Computed values

* SnS in Pnma, (010) surface, 6.0 Å film: DFT (PBEsol) conduction band minimum below the vacuum level 4.3 eV [measured: SnS (Pnma): electron affinity 3.65 eV (single crystal, 300 K, XPS and IPES)]
* ordered AsSbSe₀.₅Te₂.₅ in Pm: PET-OMat-S+D3(BJ) (machine-learned potential) average volume per atom 28 Å^3/atom
* ordered Ga₀.₅Al₀.₅N in C222, cadmium replacing aluminum (Cd_Al), in-plane biaxial strain of -1.5%, (110) orientation (pseudocubic {100}), 1-in-8 substitution: PBE+D3(BJ) (remark: doubtful: the moment doesn't fit the electron count, so bands are partly filled on this k-mesh) total magnetization of the cell 0.602 μ_B, largest local magnetic moment (spin contribution) 0.037 μ_B
* PdNiGeSi, (010)-oriented film, thickness t ≈ 12 Å (ordered-cell indices), V substitution at the outermost Ge sites: DFT (PBE) mean nearest-neighbour distance 2.389 Å, vertical distance between the top and bottom atoms 10.47 Å, nearest-neighbor distance between a substituted site and the rest of the film 2.405 Å